We ran PBEsol on BeMn3Te4 (P3m1) (at the lattice parameters of BeCd3Te4) and found that its lowest optical phonon at the zone centre (negative if imaginary) is 30.54 cm⁻¹.
When Ti2AgZnGa2 (P-6m2) (pressure: 12 GPa) is calculated with r2SCAN, the lowest optical phonon at the zone centre (negative if imaginary) is 62.31 cm⁻¹.
We ran r2SCAN on InAlWO6 (P-31c) and found that its lowest optical phonon at the zone centre (negative if imaginary) is 104.5 cm⁻¹, its mean electronic relative permittivity is 4.598, its long-wavelength refractive index (mean over directions) is 2.144 and its birefringence (extraordinary less ordinary index) is -0.110.
When Sr2Cu2SSeF2 (P4mm) is calculated with r2SCAN, the lowest optical phonon at the zone centre (negative if imaginary) is 55.88 cm⁻¹, the mean electronic relative permittivity is 5.107 and the long-wavelength refractive index (mean over directions) is 2.260.
When Pb3Hg2SSe4 (R3m) (on the lattice of Cd3Hg2SSe4) is calculated with PET-OMAD-S (machine-learned potential), the lowest optical phonon at the zone centre (negative if imaginary) is -34.83 cm⁻¹.
When YScAu2Ge2 (P3m1) is calculated with HSE06, the lowest optical phonon at the zone centre (negative if imaginary) is 70.37 cm⁻¹.
When BeAg2SnTe4 (I-42m) (+0.75% shear deformation between [100] and [001]) is calculated with PET-OMAD-S (machine-learned potential), the lowest optical phonon at the zone centre (negative if imaginary) is 41.05 cm⁻¹.
When Nb2VRh (P4/mmm) is calculated with optPBE-vdW, the lowest optical phonon at the zone centre (negative if imaginary) is 117.6 cm⁻¹.
We ran PET-OMat-S (machine-learned potential) on ordered Si0.5Ge0.5 (P6_3mc) and found that its lowest optical phonon at the zone centre (negative if imaginary) is 52.01 cm⁻¹.
When Mo4S7Se (Cm) is calculated with r2SCAN+D3(BJ), the lowest optical phonon at the zone centre (negative if imaginary) is 30.77 cm⁻¹.
When NaSr2TlCl6 (R3) is calculated with r2SCAN, the lowest optical phonon at the zone centre (negative if imaginary) is 42.33 cm⁻¹, the mean electronic relative permittivity is 2.688, the long-wavelength refractive index (mean over directions) is 1.639 and the birefringence (extraordinary less ordinary index) is -0.021.
When TiCrRu5Ir (Amm2) is calculated with HSE06, the lowest optical phonon at the zone centre (negative if imaginary) is 99.35 cm⁻¹.